First-principles data

PBEsol predicts that AlCuNiPd (I-4m2, no. 119) has a second-order elastic constant C13 of 164.1 GPa, a second-order elastic constant C33 of 222.3 GPa, a second-order elastic constant C44 of 105.3 GPa, a Drude ħω_p (rms average over x, y and z) of 6.400 eV, an ωp (basal plane) of 5.367 eV and a c-axis unscreened plasma energy of 8.078 eV.

HLE16 gives Rb2TlPO4 (I-42m) (remark: doubtful) a hole effective mass mh* harmonically averaged over directions of 5.289 m₀.